DFT results

Task: estimate the HSE06 result for a random alloy of Bi0.733As1.267Te3 in R-3m.
Answer: calculated E$_g$ (direct) 0.89 eV and calculated bowing constant of the band gap -0.22 eV